Calculated properties

Q: What does r²SCAN+D3(BJ) give for ordered InP0.5Sb0.5 (No. 8)?
A: The atomic volume is 29.7 Å³/atom.

Q: What does DFT (PBEsol) give for CaMgW2O8 (I-4)?
A: The atomic volume is 11.8 Å³/atom.